When the band of the antisymmetric C-H stretch of CH2 bonded to C and Ru (2 modes per cell) at the reacting site after the step O-H* + Ru(EtCp)(dmpd) → O-Ru(dmpd)* + EtCpH (dmpd = 2,4-dimethylpentadienyl) on alpha-cristobalite SiO2 (101) surface carrying 4.9 × 10¹⁴ single silanols/cm² (1.6 nm² cell) is calculated with r²SCAN+rVV10 (remark: the product may have lower forms), the d_avg of the bonds involved in the stretching mode is 1.087 Å and the axial component of the bond's Cartesian interatomic force constant is 31.3 eV/Å².
When the band of the Ru-O stretch of O bonded to Mo and Ru (the lower in wavenumber of 2 such; one mode per cell) at the reacting site before the step MoO2Cl* → MoO2* + Cl* (earlier: MoO2Cl2 dissociates at its bond to Cl) on bare Ru(0001) surface (1.0 nm² cell) is calculated with r²SCAN+rVV10, the d_avg of the bonds involved in the stretching mode is 2.086 Å and the axial component of the bond's Cartesian interatomic force constant is 6.5 eV/Å².